Mn1 O6 Re1 Sr2 (space group Fm-3m, cubic), at 4 GPa by BEEF-vdW (remark: doubtful) → density of electronic states g(E) within roughly 0.2 eV on either side of the Fermi level 0.421 states/eV per atom, spin polarization near E_F -25.56 %, highest spin magnetic moment among all atomic sites 3.308 μB
Al5 Pt1 (space group P-3m1, trigonal), with the lattice vectors of NiAl5 by rSCAN → density of electronic states g(E) within roughly 0.2 eV on either side of the Fermi level 0.324 states/eV per atom
Ga1 Mg1 Pd6 (space group P4/mmm, tetragonal) by rev-vdW-DF2 → density of electronic states g(E) within roughly 0.2 eV on either side of the Fermi level 1.017 states/eV per atom
O1 Zr3 (space group R-3c, rhombohedral), (11-20) biaxial strain, ε = +2% by DFT-PBEsol → density of electronic states g(E) within roughly 0.2 eV on either side of the Fermi level 0.478 states/eV per atom, strain energy per atom 8.450 meV per atom, mean biaxial stress (tension positive) 3.652 GPa